Computed values

gas-phase ligand exchange Ru(MeCp)2 + AlH3 → RuH(MeCp) + AlH2(MeCp)
functional: r²SCAN-D4//ωB97X-D3(BJ)
remark: not checked against measurements
molar reaction enthalpy ΔrH at T = 298 K: 266.1 kJ mol⁻¹

a parallel bilayer of WSe2 with its upper layer shifted 1/6 of the cell's long diagonal from AbA AbA stacking, at +4% biaxial strain, sites lettered from the bottom, anions in capitals, AbA BcB is at 1/3
functional: r²SCAN+rVV10
remark: not checked against measurements
energy difference ΔE with respect to the AbA BcB stacking order: 51.09 meV per unit cell
d_int (distance between the layers' facing atomic planes): 3.608 Å
dipole potential step (upper vacuum relative to lower vacuum): -9.8 mV

the gas-phase dissociative electron attachment e⁻ + GeOI → GeI⁻ + O
functional: ωB97M-V//ωB97X-D3(BJ)
remark: not checked against measurements
thermochemical threshold at 0 K: 2.59 eV

clean Ir(111), N atom (in C6H18N3Si; bonded to 2 C and Si, and to Ir of the surface; one of 2 alike) of reacted SiH(NMe2)3 (split into C6H18N3Si (on Ir) and H (on Ir)), θ = 0.98 nm⁻²
functional: RPBE ΔSCF on r²SCAN+rVV10 geometries
remark: not checked against measurements; other products may be lower
shift in nitrogen 1s binding energy from that of nitrogen bonded to 2 C and Si in tris(dimethylamino)silane vapour, on adding the work function of the surface without the adsorbate: 0.79 eV

gaseous W(CO)5(N2), name: pentacarbonyl(dinitrogen)tungsten
functional: B2GP-PLYP-D3(BJ)//ωB97X-D3(BJ)
remark: not checked against measurements
IE_v: 8.37 eV
adiabatic ionisation potential (AIP): 8.31 eV
VEA: 0.40 eV
adiabatic EA with the anion optimized to a complex of weakly interacting fragments: 1.10 eV
vertical detachment energy of the anion (weakly bound fragments): 2.33 eV

m-HfO2 (100) slab in vacuum (P21/c, 6 cation layers), with 1 adsorbed H2O per face in a 27 Å² surface unit cell
functional: r²SCAN+rVV10
remark: not checked against measurements
mean cation q_Bader (cation layer 1 from the surface, two-face average): 2.62 e
mean cation q_Bader (cation layer 2 from the surface, two-face average): 2.65 e
mean cation q_Bader (cation layer 3 from the surface, two-face average): 2.65 e

Sn–Ta pair (neutral atoms, isolated), for the lowest-energy unrestricted determinant found
functional: scalar-relativistic r²SCAN
Nα − Nβ at R = 1 Å: 1
Nα − Nβ at R = 1.1 Å: 1
Nα − Nβ at R = 1.2 Å: 3
Nα − Nβ at R = 1.3 Å: 3
Nα − Nβ at R = 1.4 Å: 3
Nα − Nβ at R = 1.5 Å: 3

SiClI2 adsorbed on the Si-terminated NbSi2(10-12) surface
functional: rev-vdW-DF2
remark: this method missed its lab check
energy of formation from HCl(g), SiH4(g), HI(g) and H2(g): -3.55 eV